First-principles data

Calculations on Ba3Ag8In3 [C2/m] with r2SCAN meta-GGA yield a K0 of 47 GPa.
Calculations on CaCuZnAl [R3m] with r2SCAN meta-GGA yield a K0 of 58 GPa.